Simulation summary

Formula & Space group & Method & Remark & Result \\
\hline
Al2SeSH2 & P1 & rVV10 & doubtful: the cell may not be fully relaxed & largest normal-mode wavenumber at the simulation cell's Brillouin-zone center 4268 cm⁻¹ \\
tetragonal AgInS$_{2}$ & - & PBEsol & - & largest normal-mode wavenumber at the simulation cell's Brillouin-zone center 311.9 cm⁻¹ \\
FrCsAgGaF6 & F-43m & r2SCAN+D3(BJ)-ATM & - & largest normal-mode wavenumber at the simulation cell's Brillouin-zone center 511.1 cm⁻¹; mixing enthalpy with respect to Fm$\bar{3}$m Fr$_{2}$AgGaF$_{6}$ and Fm$\bar{3}$m Cs$_{2}$AgGaF$_{6}$ 0.658 meV per atom \\
TiAlMoNi & Cmm2, No. 35 & MACE-MPA-0 (machine-learned potential) & - & largest normal-mode wavenumber at the simulation cell's Brillouin-zone center 277.8 cm⁻¹ \\